{"compound": "ZrTi3Se8", "system": "sheet", "method": "DFT-LDA", "ionization potential [eV]": 5.57}
{"compound": "YSc5S6", "space_group": "C2/m", "method": "AM05", "DOS near EF (about ±0.4 eV) [states/eV per atom]": 0.529}
{"compound": "Zr4NiZn3", "space_group": "P4/mmm", "system": "(110) surface, 11.5 Å film", "method": "DFT (r2SCAN)", "average distance from each atom to its closest neighbor [Å]": 2.759, "film thickness t from the outermost nuclear positions [Å]": 9.408, "separation of the closest pair of atoms [Å]": 2.542}
{"compound": "Sc4Ge2O", "space_group": "I4/mmm", "system": "(100) facet, 8.3 Å slab", "method": "r2SCAN+rVV10", "work function [eV]": 3.33}
{"compound": "Rb3NaW2O8", "space_group": "P-3m1", "system": "Se dopant on an O site (2-fold site), site fraction 1/24", "method": "hybrid DFT (HSE06)", "remark": "doubtful: it includes the strain energy of another functional's geometry", "energy of substitution [eV]": 2.72}
{"compound": "Cs2Pt3Te4", "space_group": "Fmmm", "method": "DFT (r2SCAN)", "formation energy per atom [eV atom⁻¹]": -0.76}
{"compound": "Cd3Hg2Se2Te3", "space_group": "Cm", "system": "(010) facet, 4.5 Å slab", "method": "hybrid DFT (HSE06)", "average distance from each atom to its closest neighbor [Å]": 2.663, "film thickness t from the outermost nuclear positions [Å]": 3.096, "separation of the closest pair of atoms [Å]": 2.590}
{"compound": "Ti2Zr2MoC5", "space_group": "R3m", "method": "BEEF-vdW", "DOS near EF (about ±0.4 eV) [states/eV per atom]": 0.275}